Simulation summary

the reaction Rh(CH2CHCHCH2)* + O* → Rh* + CH2CHCHCH2O* on Rh(111); rev-vdW-DF2 (remark: the saddle is only one stage's, and another may be higher; DFT didn't follow the whole path); Rh-C bond length in the transition state (breaking bond): 2.15 Å; forming C-O bond distance at the TS: 1.95 Å; modulus of the imaginary harmonic frequency of the transition structure on a rigid slab: 418 cm^-1; net Bader charge of the adsorbate at the transition state: -0.65 e; ΔZPE‡ (forward): -0.07 eV
reaction Rh(C2H4)(Cp)* → Rh(Cp)* + C2H4* on Si-terminated MnP-type RhSi(011) (axes b < a < c); rev-vdW-DF2; Rh-C bond length in the transition state (breaking bond): 2.85 Å; modulus of the imaginary harmonic frequency of the transition structure on a rigid slab: 124 cm^-1; net Bader charge of the adsorbate at the transition state: -0.06 e; ΔZPE‡ (forward): -0.06 eV
the reaction Rh(CH2CHCH2)(CO)2* + H* → Rh(CO)2* + CH3CHCH2* on Al/Rh-terminated RhAl(110); rev-vdW-DF2 (remark: the saddle is only one stage's, and another may be higher; DFT didn't follow the whole path); Rh-C bond length in the transition state (breaking bond): 2.26 Å; forming C-H bond distance at the TS: 1.65 Å; modulus of the imaginary harmonic frequency of the transition structure on a rigid slab: 934 cm^-1; net Bader charge of the adsorbate at the transition state: -1.18 e; ΔZPE‡ (forward): -0.03 eV